With PET-OMAD-S+D3(BJ) (machine-learned potential), we obtain for rhombohedral ZnIn2S4 (R3m) (+1.5% biaxial strain in the (0001) plane) a strain-induced change in total energy of 3.339 meV atom⁻¹ and a mean biaxial stress (tension positive) of 1.607 GPa.